First-principles data

When Hf2TaVS4Se4 (C2/m) is calculated with DFT-r2SCAN (remark: doubtful: it includes the strain energy of another functional's geometry), the HfTaS2Se2–HfVS2Se2 mixing energy (P2/m endmembers as reference) is -40.77 meV atom⁻¹.